Simulation summary

Formula; Symmetry; Case; Method; Ionization potential [eV]
Pb3Sn2SeTe4; #44; (010) facet, 12.6 Å thick film; DFT (r2SCAN); 4.4
In3Al2AsSb4; I-4m2; (100) surface, 8.9 Å film; r2SCAN+D3(BJ)-ATM; 4.8
ordered PbS0.5Se0.5; #141; (110) facet, 4.2 Å thick film; TASK; 4.9
ZnTiO3 (zinc metatitanate); #36; (010) facet, 6.8 Å thick film; hybrid DFT (HSE06); 7.2